MgO, (F_O–Ga_Mg) defect complex, global-minimum configuration found for each charge state by HSE06 (remark: the pair may not be bound; not checked against measurements) => transition level above the valence band top at a hydrostatic volume change of -1.5% (+2/0) 4.768 eV, transition level above the valence band top at a hydrostatic volume change of +1.5% (+2/0) 4.635 eV, transition level above the valence band top at -2% biaxial strain in the (001) plane in the most favourable orientation (+2/0) 4.791 eV, transition level above the valence band top at +2% biaxial strain in the (001) plane in the most favourable orientation (+2/0) 4.566 eV, transition level above the valence band top at -1% strain under uniaxial stress along [110] in the most favourable orientation (+2/0) 4.702 eV, transition level above the valence band top at +1% strain under uniaxial stress along [110] in the most favourable orientation (+2/0) 4.629 eV
4H-SiC, (Sc_Si–H_i) defect complex, global-minimum configuration found for each charge state by HSE06 (remark: not checked against measurements) => transition level above the valence band top at a hydrostatic volume change of -1.5% (0/-2) 2.643 eV, transition level above the valence band top at a hydrostatic volume change of +1.5% (0/-2) 2.605 eV, transition level above the valence band top at -2% biaxial strain in the (001) plane (0/-2) 2.576 eV, transition level above the valence band top at +2% biaxial strain in the (001) plane (0/-2) 2.486 eV, transition level above the valence band top at -1% strain under uniaxial stress along [100] in the most favourable orientation (0/-2) 2.565 eV, transition level above the valence band top at +1% strain under uniaxial stress along [100] in the most favourable orientation (0/-2) 2.585 eV
monoclinic ZrO2, (Ge_Zr–Ti_Zr) defect complex, global-minimum configuration found for each charge state by HSE06 (remark: the pair may not be bound; the supercell may bias an open shell's anisotropy; its two charges lie on unlike sites or axes; not checked against measurements) => transition level above the valence band top at a hydrostatic volume change of -1.5% (-2/-3) 4.216 eV, transition level above the valence band top at a hydrostatic volume change of +1.5% (-2/-3) 4.058 eV, transition level above the valence band top at -2% biaxial strain in the (001) plane (-2/-3) 4.410 eV, transition level above the valence band top at +2% biaxial strain in the (001) plane (-2/-3) 3.952 eV, transition level above the valence band top at -1% strain under uniaxial stress along [100] (-2/-3) 4.186 eV, transition level above the valence band top at +1% strain under uniaxial stress along [100] (-2/-3) 4.066 eV
InP, Ru_In center, global-minimum configuration found for each charge state by HSE06 (remark: the spin is unsure) => transition level above the valence band top at a hydrostatic volume change of -1.5% (0/-1) 1.277 eV, transition level above the valence band top at a hydrostatic volume change of +1.5% (0/-1) 1.254 eV, transition level above the valence band top at -2% biaxial strain in the (001) plane in the most favourable orientation (0/-1) 1.237 eV, transition level above the valence band top at +2% biaxial strain in the (001) plane in the most favourable orientation (0/-1) 1.062 eV, transition level above the valence band top at -1% strain under uniaxial stress along [110] in the most favourable orientation (0/-1) 1.195 eV, transition level above the valence band top at +1% strain under uniaxial stress along [110] in the most favourable orientation (0/-1) 1.245 eV